First-principles data

crystal, symmetry, case, method, result
FeAlF5, Immm, +0.75% uniaxial deformation along [010], PBEsol, longest distance from Fe to its first shell of neighbours 1.932 Å; mean transverse strain -0.106 %
CsFeS2, Immm, -1.5% biaxial strain parallel to (001), PBE, longest distance from Fe to its first shell of neighbours 2.218 Å; strain normal to the (001) plane 1.238 %
Fe3Co, Cmmm, +3% uniaxial deformation along [010], PBE, longest distance from Fe to its first shell of neighbours 2.503 Å; mean transverse strain -0.708 %
Fe3Co2Ni7, Pmm2, +1.2% biaxial strain in the (001) plane, PBEsol, longest distance from Fe to its first shell of neighbours 2.494 Å; strain normal to the (001) plane -1.378 %
FeNiB2, P21/m, +1.6% uniaxial strain along [001], PBEsol, longest distance from Fe to its first shell of neighbours 2.126 Å; mean transverse strain -0.603 %
Fe4Ni, C2/m, -1.5% biaxial strain parallel to (100), PBE, longest distance from Fe to its first shell of neighbours 2.666 Å; strain normal to the (100) plane 1.286 %
NiFe, C2/m, -1.5% biaxial strain parallel to (100), PBE, longest distance from Fe to its first shell of neighbours 2.590 Å; strain normal to the (100) plane 0.938 %
CoFe, Amm2, -1% uniaxial strain along [001], PBE, longest distance from Fe to its first shell of neighbours 2.471 Å; mean transverse strain 0.292 %